Ga5NPAs3 (Cm), (010) surface, 3.8 Å film; SG4; VBM depth below vacuum: 5.42 eV
BiIn2IrO8 (010) (#65), thickness t = 3.5 Å; r2SCAN meta-GGA (remark: not the ground state); VBM depth below vacuum: 5.78 eV
YLaO3 (10-11) (#148), thickness t = 9.8 Å; DFT (PBEsol); VBM depth below vacuum: 4.11 eV
orthorhombic ZnGeN2 (010), thickness t = 12.8 Å; HSE06 hybrid DFT; VBM depth below vacuum: 6.84 eV
AcScTeO6 (P312), (11-20) surface, 10.7 Å film; HISS; VBM depth below vacuum: 8.20 eV
GaAl3In4S6Se2, 2D sheet; TPSS (remark: doubtful); VBM depth below vacuum: 6.35 eV
TeSe (P212121), (001) surface, 11.2 Å film; HSE12s (remark: doubtful: this k-mesh is coarse for a metal); VBM depth below vacuum: 5.08 eV
PtTl2Cl4Br2 (101) (#139), thickness t = 17.1 Å; HISS; VBM depth below vacuum: 7.82 eV
ZnO (110) (#108), thickness t = 9.0 Å; HSE06 hybrid DFT; VBM depth below vacuum: 6.87 eV [measured: ZnO (P63mc): ionisation energy 7.82 eV (photoemission threshold)]
Al2CS (110) (#122), thickness t = 8.9 Å; rMS-RPBEl; VBM depth below vacuum: 4.89 eV
Y2CN2O2 (P-3m1), (11-20) surface, 9.2 Å film; HSE12; VBM depth below vacuum: 5.50 eV
WCa2O5 (001) (#5), thickness t = 10.7 Å; BLYP; VBM depth below vacuum: 4.90 eV
GdOCl (P4/nmm), (100) surface, 3.9 Å film; r2SCAN meta-GGA; VBM depth below vacuum: 7.21 eV
PbCs2F2Cl2 (100) (#139), thickness t = 9.7 Å; DFT (PBEsol); VBM depth below vacuum: 5.36 eV
Li2O (001) (#136), thickness t = 13.8 Å; HISS; VBM depth below vacuum: 6.39 eV
CuGeO3, sheet; r2SCAN meta-GGA; VBM depth below vacuum: 6.90 eV